Crystal & Symmetry & Functional & Optical dielectric constant (real part, 633 nm) & Imaginary permittivity ε″ at 633 nm \\
\hline
NbW₂MoS₈ & Pmm2 & r²SCAN+rVV10 & 13 & 3.1 \\